First-principles data

HSE12 run on cubic ordered Sr3Al0.5Ga0.5O (Fm-3m) (remark: doubtful: the cell and its end members may not have kept one structure) finished: enthalpy of mixing ΔH_mix from the Pm-3m end members Sr3GaO and Sr3AlO = 0.222 meV atom⁻¹